DFT results

[r2SCAN meta-GGA] Ba2Pd5Si4 [Cmce, no. 64]: free-carrier plasma energy without interband screening = 2.93 eV, smallest principal value of unscreened ħω_p = 2.45 eV, lowest plasmon energy = 12.19 eV, −Re(ε)/Im(ε) at a wavelength of 633 nm = 0.11, solar absorptance at zero transmittance = 50 %, VLT (10 nm film) = 38 %
[r2SCAN meta-GGA] Pd2CuSn [Pmma]: free-carrier plasma energy without interband screening = 4.95 eV, smallest principal value of unscreened ħω_p = 4.53 eV, −Re(ε)/Im(ε) at a wavelength of 633 nm = 0.45, solar absorptance at zero transmittance = 35 %, VLT (10 nm film) = 26 %, average interband ε₂ between 800 and 2500 nm = 31
[r2SCAN meta-GGA] Sr2Pt5Au5 [Pmmm, no. 47]: free-carrier plasma energy without interband screening = 4.18 eV, smallest principal value of unscreened ħω_p = 3.49 eV, −Re(ε)/Im(ε) at a wavelength of 633 nm = 0.19, solar absorptance at zero transmittance = 42 %, VLT (10 nm film) = 24 %, energy width ΔE of the hyperbolic window = 0.00 eV
[r2SCAN meta-GGA] Zr5TaC6 [C2/m, no. 12]: free-carrier plasma energy without interband screening = 4.46 eV, smallest principal value of unscreened ħω_p = 4.36 eV, lowest plasmon energy = 16.48 eV, solar absorptance at zero transmittance = 55 %, VLT (10 nm film) = 33 %, energy width ΔE of the hyperbolic window = 0.00 eV
[r2SCAN meta-GGA] La2Zn3Ga4Al [P-4m2, no. 115]: free-carrier plasma energy without interband screening = 3.99 eV, smallest principal value of unscreened ħω_p = 2.56 eV, lowest plasmon energy = 13.45 eV, solar absorptance at zero transmittance = 40 %, VLT (10 nm film) = 17 %, energy width ΔE of the hyperbolic window = 0.00 eV
[r2SCAN meta-GGA] YRhGe2 [R-3m, no. 166]: free-carrier plasma energy without interband screening = 4.60 eV, smallest principal value of unscreened ħω_p = 4.06 eV, lowest plasmon energy = 17.66 eV, −Re(ε)/Im(ε) at a wavelength of 633 nm = 0.14, solar absorptance at zero transmittance = 47 %, VLT (10 nm film) = 39 %
[r2SCAN meta-GGA] Y2Ni2Ge3 [Cmcm, no. 63]: free-carrier plasma energy without interband screening = 2.33 eV, smallest principal value of unscreened ħω_p = 1.94 eV, lowest plasmon energy = 16.36 eV, solar absorptance at zero transmittance = 49 %, VLT (10 nm film) = 23 %, energy width ΔE of the hyperbolic window = 0.00 eV
[r2SCAN meta-GGA] Sr2Ag3Au2 [C2/m, no. 12]: free-carrier plasma energy without interband screening = 4.80 eV, smallest principal value of unscreened ħω_p = 3.68 eV, lowest plasmon energy = 7.39 eV, −Re(ε)/Im(ε) at a wavelength of 633 nm = 0.77, solar absorptance at zero transmittance = 35 %, VLT (10 nm film) = 38 %